Task: estimate the a learned potential (on structures that it relaxed and DFT didn't) result for rhombohedral Mg3MoO6 in R3 (ion: Cu, by: interstitial, directions: 1).
Answer: MLIP migration barrier of interstitial Cu along the lowest-energy path 1.409 eV